1. SnSi2 (space group I4/mmm, no. 139), (110) face, 9.4-Å-thick slab: SCAN work function φ 4.38 eV
2. HfZr2CN2 (space group Imm2, no. 44), (010) face, 9.1-Å-thick slab: GGA-PBE work function φ 2.56 eV